{"compound": "Sr3Hg3Sb4", "space_group": "I-43d, #220", "method": "r2SCAN", "calculated density [g/cm^3]": 7.52, "energy relative to the most stable decomposition products [meV atom⁻¹]": 26, "cohesive energy per atom [eV atom⁻¹]": 2.39}